[PBEsol on HSE06 geometries] a-HfO2/a-InGaZn4O7 stack, O vacancy (charge 0; 3.1 Å into the amorphous HfO2 from the interface; nearest its centre are Zn at 1.7 Å, Hf at 2.1 Å and Hf at 2.1 Å) in a stack (remark: atoms' shifts narrowly missed their lab check; one small model of the interface; includes a wider rearrangement of the stack): initial-state Hf 4f binding energy shift due to the defect, for a single atom 2.6 Å from the defect centre = -0.14 eV, initial-state O 1s binding energy shift due to the defect, for a single atom 2.7 Å from the defect centre = 0.20 eV, initial-state O 1s binding energy shift due to the defect, for a single atom 3.0 Å from the defect centre = -0.07 eV, change in O 1s binding energy on introducing the defect (initial-state model, 2-atom average at 3.1 Å from the defect centre) = 0.15 eV, initial-state O 1s binding energy shift due to the defect, for a single atom 3.2 Å from the defect centre = -0.02 eV, initial-state ΔBE(O 1s) due to the defect (single atom, lower ΔBE of 2 site types 3.3 Å from defect center) = 0.06 eV
[PBEsol on rescaled r2SCAN geometries] NiSi [Pnma], free-standing 1.11 nm thick (001) film, 16 atomic layers, both faces Si-terminated and cut 0.59 Å above the next Ni layer, with 5.9 Cl atoms/nm² adsorbed in an ordered layer on the top face, 300 K, current along [100] (remark: not checked against measurements): conductance per unit width in the ballistic limit = 6.58 G₀/nm, Sharvin conductance per unit area = 0.458 ×10¹⁵ S/m², area-normalized ballistic conductance relative to bulk = 0.701, (σ/τ)/(σ/τ)_bulk at equal constant τ = 0.418, ballistic conductance normalized to the clean-film value in the same crystallographic direction = 1.03
[PBEsol ΔSCF on r2SCAN+rVV10 geometries] non-crystalline SiO2 carrying 4.1 OH per nm² of surface, Sb atom (in C2H5OSb; bonded to O, and to 2 O of the surface) of the adsorbed product of the step O-H* + O-Sb(OEt)2* → (O)2Sb(OEt)* + EtOH (earlier: Sb(OEt)3 binds at O-H and loses OEt as EtOH), coverage 0.69 per nm² (remark: its lab check passed, but had no case like this; one small patch, and a learned potential made the glass; the surface is metastable, as it has a lower form; its calibration, in a metal, may not carry over; the product may have lower forms; less sure, as electrons probably drifted into a level that the hole pulls down): Sb 3d5/2 binding energy (referenced to the vacuum level of the adsorbate-free surface, calibrated to one measured line) = 536.30 eV
[rev-vdW-DF2//r2SCAN+rVV10] HBr-modified α-Al2O3(1-102) (8.2 molecules/nm² adsorbed on the bare surface), removal of one surface atom as AlBr3(g), 1.22 nm² cell (remark: not checked against measurements; a rebuilt layer, which a real surface needn't reach; an upper bound): E_rem, lowest value among the sites found, any ligands sourced from the surface = 1.45 eV
[ωB97M-V/SMD//B3LYP-D4] INT2, aqueous Si–N bond cleavage of silicon nitride cluster Si(NH2)2(OH)–NHSiH3 by F⁻, 2 further explicit waters, etchant at 1 mol/L, associative path; at this point: adduct: Wiberg bond order between the central Si and the leaving N = 0.33, IAO partial charge of the central Si = 1.81 e, leaving-nitrogen IAO charge = -0.97 e, WBI of the newly formed Si–F bond = 0.49
[rev-vdW-DF2] hydroxylated rutile SnO2(110), with 4.7 terminal OH and 4.7 bridging OH per nm², ordered monolayer of the silanetriol C18H40O3Si (O-H* + R-Si(OH)3 → O-Si(OH)2R* + H2O, R = octadecyl), 3.11 molecules per nm², 2 per cell (remark: not checked against measurements; sensitive to the slab's thickness; the silanes aren't cross-linked): grafting energy per molecule from the vapour onto the ungrafted surface (favourable when negative) = -1.83 eV, grafting energy per unit area from the vapour onto the ungrafted surface (negative = favourable) = -5.7 eV/nm²
[HSE06 on r2SCAN+rVV10 geometries] rock salt AlN with Li on 8.33% of the cation sites and V on 8.33% of the cation sites, stress-free, one quasi-random Al40Li4V4N48 cell (remark: not checked against measurements): valence band offset relative to the wurtzite phase (anion-aligned) = 0.20 eV, CBM offset from the wurtzite phase with alignment at the anions = 1.12 eV
[DFT-PBEsol] 6-atom Nb cluster on clean beta-phase Mo2N(001), lowest form found, unreacted with the surface (remark: the same calculation in r2SCAN+rVV10 missed its lab check; rests on an intact structure that is metastable against reacting with the surface; the program warned about an electronic state): average energy per atom needed to remove all atoms of the cluster from the surface to vacuum as free atoms = 6.89 eV
[PBEsol on HSE06 geometries] tetragonal SrTiO3 [I4/mcm], Cr on Ti's site, charge +1, spin 1/2, about C1 symmetry, nucleus: O with 1 Ti at 1.83 Å, 1 Cr at 2.11 Å and 4 Sr at 2.70 to 2.77 Å, 2.11 Å from the atom with the most spin (remark: some of the distortion may be the host's own): ¹⁷O A_iso = -0.43 MHz, ¹⁷O anisotropic HFCC A_aniso (A∥ = A_iso + 2A_aniso) = -1.54 MHz, nuclear quadrupole coupling constant of ¹⁷O = -1.34 MHz, net spin within the atom's Voronoi cell = 0.010 electrons
[r2SCAN ΔSCF on r2SCAN+rVV10 geometries] clean Ge(100)-p(2×2) surface with asymmetric dimers, Cl atom (in Cl3Zr; bonded to Zr; one of 2 alike) of the adsorbed product of the step ZrCl4 → ZrCl3* + Cl*, coverage 0.78 per nm² (remark: its lab check passed, but had no case like this; the product may have lower forms): Cl 2p3/2 binding energy (referenced to the vacuum level of the adsorbate-free surface, calibrated to one measured line) = 203.10 eV
[rev-vdW-DF2] CH2OH adsorbed on the Mo(110) surface with 2.3 preadsorbed acetylacetonate ligands per nm², 1.75 nm² cell, acac: acetylacetonate (remark: this method missed its lab check on clean surfaces; the layer has a lower arrangement that the search missed): formation energy E_f with respect to gaseous CH4, H2O and H2 = 0.86 eV
[DFT-r2SCAN] In-Ga-Zn oxide (amorphous, 2:3:1 metal atomic ratio), Ga atom (bonded to 4 O at 1.83 to 1.95 Å), defect-free, quenched sample 6 (remark: such values missed their lab check; a learned potential made the glass): nuclear quadrupole coupling constant C_Q of ⁷¹Ga = 20.6 MHz, asymmetry parameter of the nuclear quadrupole interaction = 0.53
[B2GP-PLYP-D3(BJ)//ωB97X-D3(BJ)] the gas-phase ion-pair formation e⁻ + Sn(hmds)(OH) → Sn(hmds)⁺ + OH⁻ + e⁻, hmds: bis(trimethylsilyl)amido (remark: not checked against measurements): thermochemical threshold Eth(0 K) = 7.92 eV
[r2SCAN+rVV10] F-covered Au(100) at a coverage of 3.0 F atoms/nm², starting from the clean surface, reaction HF(g) → F(surface) + 1/2 H2(g), 1.34 nm² cell (remark: this method missed its lab check): avg. reaction energy, zero to current coverage = 0.55 eV
[r2SCAN-D4/SMD//B3LYP-D4] the aqueous reaction HF + Hf(OH)3(OHfF2(OH)) → HfF3(OH) + Hf(OH)4, undissociated molecules at 1 mol/L in pure water, no explicit solvent (remark: checked against only a few measurements; the continuum hydrates HF too weakly): ΔrG(25 °C) = -42.6 kJ mol⁻¹
[DD-r2SCAN] cubic diamond (carbon), interstitial nitrogen (N_i), net spin 0 μB at charge +1 and 1 μB at charge 0 (remark: such barriers missed their lab check, and real ones can be far lower): Marcus barrier for valence-band hole capture by the 0 charge state = 0.76 eV
[RPBE on r2SCAN geometries] molybdenum disilicide (MoSi2) [#139], vacancy-mediated calcium diffusion, on Si's site, paired with a vacancy of Si (remark: the same calculation in r2SCAN missed its lab check; may not be converged with the cell's size): activation energy of diffusion at a fixed vacancy concentration = 0.33 eV
[DFT-PBEsol] bare wz-ZnO(10-10), band of the Zn-O stretch of O bonded to Hf and three Zn (mixed with the motion of the slab's own bonds; one mode per cell) at the reacting site after the step HfCl4 → HfCl3* + Cl*, 1.3 nm² cell (remark: such values missed their lab check in r2SCAN+rVV10; the product may have lower forms; less sure, as it couples to atoms that were held): harmonic frequency = 438 1/cm
[optB86b-vdW on r2SCAN geometries] titanium trialuminide (TiAl3) [#139], vacancy-mediated beryllium diffusion, on Al's site, paired with a vacancy of Al (remark: not checked against measurements; activation energies built on it missed their lab check): migration energy in the (001) plane = 1.12 eV, upper bound on the 3D migration barrier = 1.34 eV, peak energy of the highest impurity–vacancy exchange step, measured from the most strongly bound impurity–vacancy pair = 1.16 eV
[r2SCAN+rVV10] GaN(10-10), with one NH2 on each top Ga and one H on each top N, etch step *Ga + *NH2 + HF(g) + HF(g) → *Ga-F + HF(g) + NH3(g) (HF turning NH2 into NH3, with a second HF as the proton's relay), 0.99 nm² cell: highest occupied orbital energy of the initial slab on the absolute vacuum scale = -5.09 eV, pre-reaction lowest unoccupied energy level of the slab with respect to vacuum = -2.53 eV, highest occupied orbital energy ε_HOMO of the slab relative to E_vac (post-step, any volatile product removed) = -5.39 eV, E_LUMO − E_vac of the slab (after the step, any gaseous product desorbed) = -2.83 eV
[r2SCAN+rVV10] θ-TaN(0001), with a full layer of NH in the places of the next N, reaction N-Ta(NtBu)(NEt2)2* + H → N-Ta(NtBu)(NEt2)* + HNEt2 (ligand's removal by a hydrogen atom; following N-H* + Ta(NtBu)(NEt2)3 → N-Ta(NtBu)(NEt2)2* + HNEt2; the grafted Ta is bonded to one N of the surface), 0.89 nm² cell (remark: not checked against measurements): ΔE‡ (from the adsorbed state) = 0.97 eV
[DFT (LDA)] ZrO2:(La,V) in the polar Pca2₁ phase, on 3.12% and 3.12% of cation sites respectively, stress-free, one quasi-random Zr30LaVO64 cell (remark: not checked against measurements): average high-frequency dielectric constant ε∞ = 5.62
[PBEsol on r2SCAN geometries] AlMo3 [#223], cadmium replacing molybdenum (Cd_Mo), rich limits set by the pure elements or spontaneous vacancies, ignoring other compounds (remark: not checked against measurements): solution energy of Cd under Mo-rich conditions, relative to bulk Cd = 2.58 eV, solution energy of Cd under Al-rich conditions, relative to bulk Cd = 2.26 eV
[RPBE on r2SCAN geometries] AlTi2N [#194], antimony replacing titanium (Sb_Ti) (remark: not checked against measurements): dissolution energy of Sb with elemental bulk Sb and Ti as reference states = 3.91 eV
[binary-encounter-Bethe (BEB) theory on G0W0 levels//ωB97X-D3(BJ)] gaseous Co(allyl)(CO), name: (allyl)(carbonyl)cobalt (remark: not checked against measurements): total EI cross section (50 eV) = 14.2 Å², total EI cross section (70 eV) = 15.3 Å², total EI cross section (100 eV) = 15.3 Å², total EI cross section (200 eV) = 13.0 Å², total EI cross section (500 eV) = 8.19 Å², total EI cross section (1000 eV) = 5.14 Å²
[DFT-HSE06] wurtzite AlN [P63mc], Ti on Al's site next to interstitial H, charge +1, spin 1/2, about Cs symmetry, nucleus: Ti with 4 N at 1.94 to 2.14 Å, part of the defect and with the most spin (remark: transition-metal guests' couplings missed their lab check; this charge is never the stable one; the orbital term is left out, and may be large): dipolar hyperfine constant T for ⁴⁷Ti (A∥ = a_iso + 2T) = 15.6 MHz
[LC-ωPBE-D3(BJ)/SMD//B3LYP-D4] aqueous Si–N hydrolysis of the SiF3-NHSi(NH2)3 cluster model of SiN_x with water as the attacking species, 3 further explicit waters, in pure water, associative path (remark: this method missed its lab check): Gibbs free energy of association of the separated reactants into the reactant complex at 25 °C = 12.9 kJ mol⁻¹, G(first intermediate, adduct) − G(separated reactants) at 25 °C = 6.2 kJ mol⁻¹, relative Gibbs energy of the adduct INT2 (25 °C, separated reactants as zero) = -43.7 kJ mol⁻¹, Gibbs free energy of TS3 (H transfer) relative to the separated reactants at 25 °C = 8.9 kJ mol⁻¹, Gibbs energy ΔG at 25 °C of the third intermediate (an adduct) referenced to infinitely separated reactants = -22.4 kJ mol⁻¹, G_TS4 − ΣG(isolated reactants) at 25 °C (cleavage of the Si–N bond and transfer of H) = -5.6 kJ mol⁻¹
[HSE06+D3(BJ)] near-interface V_O–N defect in an a-HfO2/ML WS2 stack, 1.1 Å into the amorphous HfO2 from interface 1 (remark: one site in one model; the defect moves or rebonds away from this site; this method missed its lab check): Fermi-contact term A_iso for N-14, atom of highest spin density, q = +2 = 24.6 MHz
[r2SCAN on HSE06 geometries] baddeleyite (zirconia), silicon replacing zirconium next to tantalum replacing zirconium (Si_Zr–Ta_Zr), charge 0, spin 1/2, about C1 symmetry, nucleus: Zr with 7 O at 2.04 to 2.28 Å, 3.47 Å from the atom with the most spin (remark: not checked against measurements; this charge is never the stable one): ⁹¹Zr quadrupole coupling constant CQ = -18.4 MHz
[DFT-r2SCAN] a-In-Zn-O (cation ratio In:Zn = 1:2), O atom (bonded to 3 In and 1 Zn; 2.89 Å from the defect) at an O vacancy (charge +2; the missing O was bonded to 3 In and 1 Zn; nearest metals In at 2.2 Å, Zn at 2.2 Å, In at 2.5 Å, In at 2.5 Å and Zn at 3.2 Å) (remark: such values missed their lab check; a learned potential made the glass; includes a lasting rearrangement of the glass): C_Q(¹⁷O) = -3.64 MHz, asymmetry parameter of the nuclear quadrupole interaction = 0.68
[rev-vdW-DF2] elementary step AlHI* → AlI* + H* on the Al/Cu-terminated η2-CuAl(001) surface, with cell axes ordered b < c < a (remark: this method missed its lab check): forward barrier Ea,fwd, referenced to the adsorbed reactant = 0.67 eV
[DFT-HSE06] a-Al2O3/a-InGa3Zn2O8 stack, added S atom (bonded to 1 O at 1.67 Å, 1 Al at 2.32 Å, 1 Zn at 2.55 Å and 1 In at 2.64 Å; 1.4 Å into the amorphous InGa3Zn2O8 from the interface) at an O vacancy with added S (charge +2; 1.4 Å into the amorphous InGa3Zn2O8 from the interface) in a stack (remark: one small model of the interface; includes a wider rearrangement of the stack; an unsure alignment; atoms move off their sites): sulfur partial atomic charge (IAO scheme, ground state) = 0.13 e